DFT results

(100) W2RuSe4 surface (space group P-1, no. 2), 13.1 Å thick by DFT-PBEsol → surface energy per unit area 0.39 J m-2
MgCd3Zn2S6 (space group P31m), (10-10) surface, 6.0 Å film by DFT-HSE06 → surface energy per unit area 0.38 J m-2